## trigonal ditantalum nitride (Ta2N) (space group P-31m), dilute Na solute
r2SCAN meta-GGA results
heat of solution of Na on Ta's site: 1.97 eV
heat of solution of Na on Ta's site at saturation: 1.97 eV
change of volume by one atom of Na on Ta's site: 1.1 Å³
binding energy of Na on Ta's site with a vacancy: -0.01 eV